According to PBE+D3(BJ), InAl3P4 (No. 215) (remark: doubtful: it includes the strain energy of another functional's geometry) has an energy of mixing from AlP and InP in the F-43m structure of 10.96 meV/atom.